CsCl-type rhodium aluminide, -1% (110) biaxial strain | HSE03 | atomic volume: 12.9 Å3/atom
Mo3Cr in Immm | rMS-RPBEl | calculated E_g: 0.00 eV
In2Br5Cl in P1 | HSE06+D3 | average nearest-neighbor distance around Br (CN = 2): 2.683 Å
Y2PdPtAu2Ag2 in C222 | PBEsol | average nearest-neighbor distance around Pt (CN = 12): 2.950 Å
ZrNbP in I4/mmm | HSE06 | calculated E_g: 0.00 eV
In3AlN3As in Cm, keeping the In3AlN3P lattice | HSE06 | calculated E_g: 0.67 eV
MgCdTe2 in P-4m2, +2.4% (001) biaxial strain | r2SCAN | cell parameter a: 4.722 Å | unit-cell edge length c: 6.264 Å | density: 4.660 g/cm³ | avg. NN distance r_NN: 2.821 Å | shortest Cd–X distance (X in the first shell): 2.857 Å | longest Cd–neighbour distance in the first coordination sphere: 2.857 Å
NaSeO4 in P-1 | HSE06 | calculated minimum direct energy gap: 5.544 eV | G_H: 14.33 GPa | isotropic Young's modulus in the Voigt–Reuss–Hill (VRH) scheme: 36.72 GPa | ν_H: 0.281 | longitudinal acoustic velocity (polycrystalline average): 3.871 km/s | polycrystalline transverse sound velocity: 2.135 km/s
AgIrS2 in P-3m1 | r²SCAN+D3(BJ)-ATM (remark: without LO-TO splitting) | maximum zone-center phonon frequency (no LO-TO splitting): 336 cm^-1
RbLi2As in Fm-3m | PBEsol (remark: without LO-TO splitting) | maximum zone-center phonon frequency (no LO-TO splitting): 243 cm^-1
W3Mn in Fm-3m | SevenNet-l3i5 (machine-learned potential) | G_H: 55.26 GPa | isotropic Young's modulus in the Voigt–Reuss–Hill (VRH) scheme: 154.7 GPa | C11: 266.7 GPa | C12: 252.6 GPa | C44: 152.0 GPa | ν_H: 0.400
BaSrHf2O6 in R3 | r2SCAN | calculated minimum direct energy gap: 5.161 eV
Al5Sb3O3 in Pmm2 | r2SCAN | wavenumber of the lowest-lying optical phonon at the Brillouin zone centre (negative if imaginary): -111.2 cm^-1
LaAu2ZnGe in I-4m2 | r2SCAN | atomic volume: 21.0 Å3/atom
LaZrNi2Ge2 in P-3m1 | SevenNet-0 (machine-learned potential) | atomic volume: 18.5 Å3/atom
AlN in F-43m, -0.75% uniaxial strain along [111] | r2SCAN | cell parameter a: 4.359 Å | density: 3.286 g/cm³ | avg. NN distance r_NN: 1.883 Å | shortest Al–X distance (X in the first shell): 1.883 Å | longest Al–neighbour distance in the first coordination sphere: 1.889 Å | mean transverse normal strain: 0.111 % [measured: unstrained AlN (hexagonal, P63mc): density 3.26 g/cm³ (theoretical); unstrained AlN (zincblende, F-43m): a = 4.38 Å]
ZnPt2Si2 in C2/m | SOGGA11 | formation energy from the elements: -0.52 eV/atom
LuScGe2O7 in C2 | PBEsol | wavenumber of the lowest-lying optical phonon at the Brillouin zone centre (negative if imaginary): 67.87 cm^-1 | average high-frequency dielectric constant: 3.782 | isotropically averaged refractive index n(λ → ∞): 1.945
Ca4Cu3AuGa2 in Cm | BEEF-vdW | average DOS within approximately ±0.2 eV of the Fermi level: 0.482 states/eV per atom
Pd3Cu2Ag in P-3m1 | HSE06 | longitudinal acoustic velocity (polycrystalline average): 4.253 km/s | polycrystalline transverse sound velocity: 1.939 km/s | Debye temperature from elastic constants: 266.6 K
Zr3TiPb2O4 in Amm2 | PBEsol (remark: doubtful) | atomic volume: 15.6 Å3/atom
TiAg5 in P4/mmm, keeping the HfAg5 lattice | r²SCAN+rVV10 | average DOS within approximately ±0.2 eV of the Fermi level: 0.465 states/eV per atom | spin polarization around the Fermi energy: 18.13 % | max. atomic spin moment m_s: 1.039 Bohr magnetons
InGaSTe in Pm | PBEsol (remark: without LO-TO splitting) | maximum zone-center phonon frequency (no LO-TO splitting): 315 cm^-1
CoGe in Pnma, -1% biaxial strain in the (010) plane | MS-B86bl | average DOS within approximately ±0.2 eV of the Fermi level: 0.766 states/eV per atom
magnesium hexafluorostannate in Fm-3m | HSE06 | formation energy from the elements: -3.05 eV/atom
MgHfN2 in R-3m | PBEsol on HSE06 bands with spin–orbit coupling | hole mobility within the (001) plane at 300 K: 128.2 cm2/V·s | c-axis μ_p at 300 K: 53.28 cm2/V·s | μ_h along the stress axis at 300 K: 53.28 cm2/V·s | μ_p (⊥ stress, avg., 300 K): 128.2 cm2/V·s
Sr2RhAg in P4/mmm | PBEsol+SOC | mean Fermi velocity ⟨v_F⟩: 5.030 10⁵ m/s
HgGe2ZnTe4 in C2/m | PBEsol | wavenumber of the lowest-lying optical phonon at the Brillouin zone centre (negative if imaginary): 51.04 cm^-1
Zr2SiAsTe2 in P-4m2, +1.5% (001) biaxial strain | r²SCAN+D3(BJ) (remark: without LO-TO splitting) | maximum zone-center phonon frequency (no LO-TO splitting): 343 cm^-1
SrAuP in P-6m2 | MS-PBEl | formation energy from the elements: -0.93 eV/atom
Zr2Ni4ZnAl in P-3m1 | r2SCAN | average DOS within approximately ±0.2 eV of the Fermi level: 0.675 states/eV per atom
ScFeGa5 in P4/mmm | r2SCAN | density: 6.716 g/cm³ | avg. NN distance r_NN: 2.550 Å | cell parameter a: 4.109 Å | unit-cell edge length c: 6.580 Å | average of the 8 shortest interatomic distances from the Fe site: 2.420 Å